Simulation summary

monoclinic lanthanum copper oxide (La3CuO6) in P2/m, monoclinic, (110) facet, 12.6-Å-thick slab; EV93; calculated smallest direct gap: 0.830 eV
Hf3ZrS8, Se substituting for S (next to 2 Hf and 1 Zr) in a sheet, 1 in 24; PBEsol; E_vac − E_CBM: 5.29 eV
orthorhombic tantalum tungsten selenide (TaWSe4) in Pmma, orthorhombic, isolated sheet, 2-layer; HSE06; calculated electronic band gap: 0.00 eV
rhombohedral intermetallic RuCoNi2 (11-20) in R-3m, rhombohedral, 6.3-Å-thick slab; HSE06; magnetic moment: 1.25 Bohr magnetons per atom
cubic intermetallic HfRuFeGa in F-43m, cubic; HSE06 (remark: doubtful: it includes the strain energy of another functional's geometry); E_f: -0.28 eV per atom
rhombohedral InGa3N2Sb2 (11-20) in R3m, rhombohedral, 7.6-Å-thick slab; HSE06; E_vac − E_CBM: 4.36 eV
orthorhombic intermetallic CrIr5 in Amm2, orthorhombic, neutral vacancy on the chromium sublattice, 36-site supercell; HSE06; mean density of states in a window of roughly ±0.4 eV centred on E_F: 0.689 states/eV per atom
monoclinic scandium aluminum nitride (Sc6AlN7) in C2/m, monoclinic, (100) facet, 9.8-Å-thick slab; r²SCAN; calculated smallest direct gap: 1.409 eV
trigonal Hf2ZrS2Se4 in P3m1, trigonal; HSE06@PBE; calculated largest energy gap near the Fermi level: 1.234 eV; calculated energy of the lowest unoccupied state relative to the highest occupied state: 1.234 eV
trigonal copper tin phosphide (Cu2SnP2) in P-3m1, trigonal, (10-11) facet, 11.8-Å-thick slab; HISS; calculated electronic band gap: 0.00 eV
rhombohedral silver bromide (AgBr3) in R-3m, rhombohedral, (11-20) facet, 12.5-Å-thick slab; revTPSS (remark: doubtful: it includes the strain energy of another functional's geometry); surface energy σ: 0.07 J/m²
WMo2Cr in P4/mmm, Nb substituting for Mo, 1 in 16; r²SCAN; substitution energy: -0.22 eV
intermetallic Y2Pt4InAl, (10-10) slab, thickness ≈ 8 Å, Ag substituted for the outermost Pt; r²SCAN; mean density of states in a window of roughly ±0.2 eV centred on E_F: 0.535 states/eV per atom
rhombohedral gold indium phosphide (Au4InP10) in R3m, rhombohedral; PBEsol; mean density of states in a window of roughly ±0.4 eV centred on E_F: 0.270 states/eV per atom
Ga5ScN6 in C2/m; r²SCAN; V/N: 9.8 Å3/atom
orthorhombic intermetallic CsRbHgSn in Amm2, orthorhombic; r2SCAN50; calculated largest energy gap near the Fermi level: 2.535 eV; calculated energy of the lowest unoccupied state relative to the highest occupied state: 2.535 eV
monoclinic titanium iron nitride (Ti5FeN6) in C2/m, monoclinic, (010) facet, 13.4-Å-thick slab; HSE06 (remark: not the ground state); mean density of states in a window of roughly ±0.2 eV centred on E_F: 0.201 states/eV per atom; spin polarization around the Fermi energy: -5.57 %; highest spin moment of any atom: 3.580 μ_B
Ti4AgIn3 in Fmmm, Al substituting for In (next to 4 Ag and 8 Ti), 1 in 12; HISS; mean density of states in a window of roughly ±0.4 eV centred on E_F: 0.621 states/eV per atom
tetragonal barium iridium nickel arsenide (BaIrNiAs2) in I-4m2, tetragonal, (100) facet, 6.0-Å-thick slab; MACE-MPA-0 (machine-learned potential); surface energy σ: 0.73 J/m²
orthorhombic intermetallic NiCu3Al4 in Cmmm, orthorhombic; BEEF-vdW; calculated electronic band gap: 0.00 eV
triclinic CoSb2O3Br2 in P-1, triclinic; r²SCAN (remark: not the ground state; doubtful); conduction-band effective mass: 4.24 m0
monoclinic rubidium sodium zinc sulfide (RbNaZnS2) in C2/c, monoclinic; PET-OMAD-S (machine-learned potential); maximum phonon frequency at Γ (simulation cell): 323.5 cm-1
NiBiTe in P3m1, (11-20) surface, 12.0 Å film; HSE06; workfunction: 4.70 eV
trigonal barium calcium bromide (BaCa2Br6) in P-31m, trigonal, (11-20) facet, 7.4-Å-thick slab; HSE06; E_vac − E_VBM: 7.64 eV
GeBiTe3 in P-1, Al substituting for Ge, 1 in 6; HSE06; substitution energy: -1.38 eV
HfSnS4 in Imma; LAK; hole effective mass (harmonic mean over directions): 0.813 m0
orthorhombic YMn2PN (100) in Cmcm, orthorhombic, 5.4-Å-thick slab; PBEsol; magnetic moment: 0.59 Bohr magnetons per atom
InGaCuO4 in Cm; HSE06; magnetic moment: 0.14 Bohr magnetons per atom
trigonal cobalt palladium antimonide (CoPdSb2) in P-3m1, trigonal, (10-10) facet, 17.1-Å-thick slab; HISS; mean density of states in a window of roughly ±0.2 eV centred on E_F: 0.411 states/eV per atom
rhombohedral titanium tantalum zinc carbide (TiTaZnC) in R3m, rhombohedral, (11-20) facet, 7.7-Å-thick slab; HSE06; workfunction: 3.17 eV
rhombohedral scandium hafnium phosphide (ScHfP2) in R-3m, rhombohedral, (10-10) facet, 4.2-Å-thick slab; HSE06; workfunction: 3.93 eV
Mn5Si3-type Zr5Si3 in P63/mcm, hexagonal, chromium substitutional on zirconium (8-fold site), 5% Cr-doped; r2SCAN+SOC; mean density of states in a window of roughly ±0.4 eV centred on E_F: 0.527 states/eV per atom